{"compound": "α-calcium fluoride", "system": "O(F) defect, μ_tot(q = +1) = 0 μB, μ_tot(q = 0) = 1 μB", "method": "DFT-HSE06", "remark": "a lower electronic state was found; one vibration describes it poorly; such barriers missed their lab check, and real ones can be far lower", "nonradiative electron capture barrier in the Marcus approximation, charge state +1 before capture [eV]": 0.43, "classical barrier for hole capture at charge state 0 (configuration-coordinate diagram) [eV]": 0.30, "Marcus hole-capture barrier, q = 0 [eV]": 0.30}
{"compound": "diamond cubic silicon", "system": "Te(Si)–Bi(Si) complex, μ_tot(q = +1) = 0 μB, μ_tot(q = 0) = 1 μB", "method": "HISS", "remark": "it has rearranged away from the named sites; depends on the cell's size; such barriers missed their lab check, and real ones can be far lower", "nonradiative electron capture barrier in the Marcus approximation, charge state +1 before capture [eV]": 0.01}
{"compound": "4H-silicon carbide", "system": "Mg(Si)–B(C) complex, quasi-cubic (k) C and Si sites, total magnetic moment 2 μ_B for q = +1 and 1 μ_B for q = 0, metastable configuration for q = 0", "method": "DFT-r2SCAN", "remark": "one charge is never the lowest (negative U); such barriers missed their lab check, and real ones can be far lower", "nonradiative electron capture barrier in the Marcus approximation, charge state +1 before capture [eV]": 0.06, "classical barrier for hole capture at charge state 0 (configuration-coordinate diagram) [eV]": 1.87, "Marcus hole-capture barrier, q = 0 [eV]": 2.00}
{"compound": "ordered Hf0.5Zr0.5O2", "space_group": "Pc, #7", "system": "Ag(Hf) defect, μ_tot(q = 0) = 1 μB, μ_tot(q = -1) = 0 μB", "method": "HISS", "remark": "the host also self-traps holes; such barriers missed their lab check, and real ones can be far lower", "Marcus hole-capture barrier, q = -1 [eV]": 0.02}
{"compound": "hexagonal lanthanum oxide", "system": "C(La) defect, spin magnetic moments of 1 and 2 μB in charge states -2 and -3, respectively, metastable in charge state -2", "method": "HISS", "remark": "one charge is never the lowest (negative U); the same atoms are lower as another defect; other motions may carry the capture; the carrier changes its orbital on the way; one vibration describes it poorly; such barriers missed their lab check, and real ones can be far lower", "nonradiative electron capture barrier in the Marcus approximation, charge state -2 before capture [eV]": 0.04}
{"compound": "bixbyite indium oxide", "space_group": "Ia-3, #206", "system": "Se(O) defect, μ_tot(q = +6) = 0 μB, μ_tot(q = +5) = 1 μB", "method": "DFT-HSE06", "remark": "it has rearranged away from the named sites; one charge is never the lowest (negative U); an unsure charge correction; one vibration describes it poorly; the host also self-traps holes; from an extrapolated curve; such barriers missed their lab check, and real ones can be far lower", "Marcus hole-capture barrier, q = +5 [eV]": 0.16}
{"compound": "wurtzite aluminum nitride", "space_group": "P63mc, #186", "system": "As(N) defect, μ_tot(q = +1) = 1 μB, μ_tot(q = 0) = 0 μB", "method": "DD-r²SCAN", "remark": "such barriers missed their lab check, and real ones can be far lower", "Marcus hole-capture barrier, q = 0 [eV]": 0.22}
{"compound": "cubic zinc sulfide", "system": "Ag(Zn) defect, μ_tot(q = 0) = 1 μB, μ_tot(q = -1) = 0 μB", "method": "DFT-HSE06", "remark": "such barriers missed their lab check, and real ones can be far lower", "Marcus hole-capture barrier, q = -1 [eV]": 0.13}
{"compound": "beta-gallium oxide", "space_group": "C2/m, #12", "system": "H(i)–Va(Ga) complex, 4-fold O-coordinated Ga site, mean distance 1.84 Å, total magnetic moment 2 μB for q = +2 and 1 μB for q = +1", "method": "DFT-HSE06", "remark": "the same atoms are lower as another defect; the carrier changes its orbital on the way; one vibration describes it poorly; the host also self-traps holes; such barriers missed their lab check, and real ones can be far lower", "Marcus hole-capture barrier, q = +1 [eV]": 0.11}
{"compound": "rutile (titanium dioxide)", "system": "H(i) defect, μ_tot(q = +1) = 0 μB, μ_tot(q = 0) = 1 μB", "method": "HISS", "remark": "depends on the cell's size; the host also self-traps holes; from an extrapolated curve; such barriers missed their lab check, and real ones can be far lower", "Marcus hole-capture barrier, q = 0 [eV]": 1.03}
{"compound": "baddeleyite (zirconia)", "system": "Pd(Zr) defect, μ_tot(q = 0) = 0 μB, μ_tot(q = -1) = 1 μB", "method": "DFT-HSE06", "remark": "such barriers missed their lab check, and real ones can be far lower", "nonradiative electron capture barrier in the Marcus approximation, charge state 0 before capture [eV]": 0.67}
{"compound": "InGaZnO4", "space_group": "P2/m", "system": "Si on Ga's site next to a vacancy of In, with its cations ordered, on the In site with 6 O neighbours at a mean 2.19 Å, net spin 2 μB at charge +2 and 1 μB at charge +1", "method": "DD-r²SCAN", "remark": "the same atoms are lower as another defect; such barriers missed their lab check, and real ones can be far lower", "nonradiative electron capture barrier in the Marcus approximation, charge state +2 before capture [eV]": 0.55, "classical barrier for hole capture at charge state +1 (configuration-coordinate diagram) [eV]": 0.00, "Marcus hole-capture barrier, q = +1 [eV]": 0.00}
{"compound": "monoclinic HfO2", "space_group": "P21/c", "system": "S on O's site next to interstitial H, on the O site with 3 Hf neighbours at a mean 2.08 Å, net spin 1 μB at charge 0 and 0 μB at charge -1", "method": "DFT-HSE06", "remark": "one charge is never the lowest (negative U); the host also self-traps holes; such barriers missed their lab check, and real ones can be far lower", "Marcus hole-capture barrier, q = -1 [eV]": 0.16}
{"compound": "alpha-quartz germanium dioxide", "system": "F(O) defect, spin magnetic moments of 1 and 0 μB in charge states 0 and -1, respectively, metastable in charge state 0", "method": "DFT-r2SCAN", "remark": "one charge is never the lowest (negative U); it has rearranged away from the named sites; one vibration describes it poorly; from an extrapolated curve; such barriers missed their lab check, and real ones can be far lower", "nonradiative electron capture barrier in the Marcus approximation, charge state 0 before capture [eV]": 0.06}
{"compound": "wurtzite gallium nitride", "system": "Zn(Ga)–Li(Ga) complex, spin magnetic moments of 1 and 2 μB in charge states 0 and -1, respectively, metastable in charge state -1", "method": "DFT-r2SCAN", "remark": "the spin is unsure; from an extrapolated curve; such barriers missed their lab check, and real ones can be far lower", "nonradiative electron capture barrier in the Marcus approximation, charge state 0 before capture [eV]": 0.16, "Marcus hole-capture barrier, q = -1 [eV]": 0.44}
{"compound": "α-alumina", "space_group": "R-3c, #167", "system": "Va(O)–F(O) complex, spin magnetic moments of 0 and 1 μB in charge states +1 and 0, respectively, metastable in charge state +1", "method": "DD-r²SCAN", "remark": "such barriers missed their lab check, and real ones can be far lower", "nonradiative electron capture barrier in the Marcus approximation, charge state +1 before capture [eV]": 0.04}